First-principles data

r2SCAN+rVV10 with independent particles and G0W0's gap, at long wavelengths predicts that HgGaBSe4 [Pc] (gap: G0W0, wavelength: 589, thickness: 500) has an independent-particle refractive index in the long-wavelength limit of 2.78 and a long-wavelength birefringence in the independent-particle approximation of 0.165.
r2SCAN+rVV10 with independent particles and HSE06's gap, at long wavelengths gives 3R-CuScO2 (gap: HSE06, wavelength: 589, thickness: 500) an independent-particle refractive index in the long-wavelength limit of 2.20 and a long-wavelength birefringence in the independent-particle approximation of 0.163.
r2SCAN with independent particles and HSE06's gap, at long wavelengths gives NaAgTa2O6 [R3] (gap: HSE06, wavelength: 1310, thickness: 500) an independent-particle refractive index in the long-wavelength limit of 2.17 and a long-wavelength birefringence in the independent-particle approximation of 0.012.
r2SCAN+rVV10 with independent particles and HSE06's gap, at long wavelengths predicts that KNa7Be4I16 [Pm] (gap: HSE06, wavelength: 589, thickness: 500) has an independent-particle refractive index in the long-wavelength limit of 1.86 and a long-wavelength birefringence in the independent-particle approximation of 0.010.